Within MACE-MPA-0 (machine-learned potential), Ni3RhAl8 (Pm-3m) is found to have a formation energy of -0.51 eV/atom.
V (Im-3m) was studied in PBEsol, where its lattice constant a equals 2.959 Å. When it is measured, a = 3.04 Å (bcc).
NbRu3Ni2Al4 (010) (Amm2) (8.4 Å thick layer) was studied in optB86b-vdW, where its work function equals 4.98 eV.
BaRuRhP2 (100) (I-4m2) (7.9 Å thick layer) was studied in LDA, where its work function equals 4.32 eV.
La2Pd2Ge (P4/mbm) was studied in HSE06, where its computed band gap equals 0.00 eV.
LaCo2GeN (Cmcm) was studied in HSEsol (remark: doubtful), where its volume equals 14.7 Å³/atom.
Within r²SCAN, CsHSe (R3m) is found to have a bulk modulus of 10 GPa.
tetragonal perovskite strontium hafnate was studied in HSE06, where its computed widest gap near the Fermi level equals 5.636 eV and its computed gap between filled and empty levels equals 5.636 eV. In the lab, SrHfO3 (cubic perovskite, Pm-3m) shows a band gap of 6.1 eV.
Within HSEsol, CrMnAl2 (110) (P4mm) (4.1 Å thick layer) is found to have a magnetic moment of 2.01 μB/atom.
Within r²SCAN, Sc6Ru5Sn (C2/m) is found to have a density of states within about 0.4 eV of the Fermi level of 0.401 states/eV per atom.
Within PET-OMat-S (machine-learned potential), BaFe2Si2 (I4/mmm) is found to have a formation energy of -0.30 eV/atom.
K3LaBr6 (11-20) (R-3) (4.1 Å thick layer) was studied in HSE06, where its mean distance to the nearest neighbour equals 2.972 Å, its distance between the film's outermost nuclei equals 3.072 Å and its shortest distance between two atoms equals 2.822 Å.